Calculated properties

Q: What does r2SCAN on r2SCAN+rVV10 geometries give for a freestanding (001)-oriented monoclinic ZrO2 (P21/c) thin film with a thickness of 6 cation layers (2×1 cell, bare, doped with 2 Al for Zr and 1 O vacancy per 54 Å² cell, dopants in the outermost cation layer) (remark: the same calculation in r2SCAN+rVV10 missed its lab check; the doped film is only metastable with the dopants in the middle)?
A: The segregation energy relative to the film center (negative = favorable) is -0.819 eV per Al.